First-principles data

DFT (PBEsol) gives CoNiSi4 [C2/m] (+1.5% biaxial strain in the (001) plane, other dimensions held) a mean nearest-neighbor separation of 2.313 Å, a shortest Si–neighbor distance in the first coordination shell of 2.293 Å and a longest Si–neighbour distance in the first coordination sphere of 2.719 Å.
DFT (PBEsol) predicts that a two-dimensional structure of GaIn2SSe2 (uniaxially strained by +1.5% along a shortest lattice vector, transverse dimensions unchanged) has a mean nearest-neighbor separation of 2.519 Å, a height difference Δz between the highest and lowest atoms of 5.224 Å, a shortest In–neighbor distance in the first coordination shell of 2.553 Å and a longest In–neighbour distance in the first coordination sphere of 2.766 Å.
DFT (PBEsol) gives alarsite (AlAsO4) (lattice fixed to that of AlPO4) a mean nearest-neighbor separation of 1.704 Å.
DFT (PBEsol) gives TlBiS2 [R-3m] (on the lattice of TlInS2) a mean nearest-neighbor separation of 2.822 Å and an average of the 6 shortest interatomic distances from the Bi site of 2.763 Å.
DFT (PBEsol) predicts that hexagonal H3LaO3 [#173] (lattice fixed to that of YH3O3) has a mean nearest-neighbor separation of 1.195 Å and an average of the 12 shortest interatomic distances from the La site of 2.491 Å.
DFT (PBEsol) predicts that orthorhombic Al3NiRu2 [#65] ((001) in-plane biaxial strain of +1.5%, no out-of-plane cell relaxation) has a mean nearest-neighbor separation of 2.544 Å, a shortest Ru–neighbor distance in the first coordination shell of 2.516 Å and a longest Ru–neighbour distance in the first coordination sphere of 3.052 Å.
DFT (PBEsol) gives cubic Fe4TiY [#216] (lattice fixed to that of YHfFe4) (remark: doubtful) a mean nearest-neighbor separation of 2.619 Å and an average of the 16 shortest interatomic distances from the Ti site of 2.945 Å.
DFT (PBEsol) predicts that trigonal CsF6RbSn [#156] (lattice fixed to that of CsRbTiF6) has a mean nearest-neighbor separation of 2.201 Å and an average of the 6 shortest interatomic distances from the Sn site of 1.984 Å.
DFT (r2SCAN) predicts that hexagonal ordered TiTe0.25S0.75 [#187] (shear strain of +1.5% between the [1-100] and [11-20] directions) has a mean nearest-neighbor separation of 2.516 Å, a shortest Ti–neighbor distance in the first coordination shell of 2.469 Å and a longest Ti–neighbour distance in the first coordination sphere of 2.777 Å.
DFT (PBEsol) gives orthorhombic Na4O9P2Ti [#67] (shear strain of +4.5% between the [010] and [100] directions) a mean nearest-neighbor separation of 1.772 Å, a shortest P–neighbor distance in the first coordination shell of 1.524 Å and a longest P–neighbour distance in the first coordination sphere of 1.581 Å.
DFT (PBEsol) gives hexagonal CCa2Sb2Y2 [#187] (lattice fixed to that of Ca2Y2CAs2) a mean nearest-neighbor separation of 2.635 Å and an average of the 6 shortest interatomic distances from the Sb site of 2.969 Å.
PBE+D3(BJ) predicts that trigonal S3Se5Sn3Ti [#156] ((0001) in-plane biaxial strain of +1%, no out-of-plane cell relaxation) has a mean nearest-neighbor separation of 2.627 Å, a shortest Sn–neighbor distance in the first coordination shell of 2.609 Å and a longest Sn–neighbour distance in the first coordination sphere of 2.705 Å.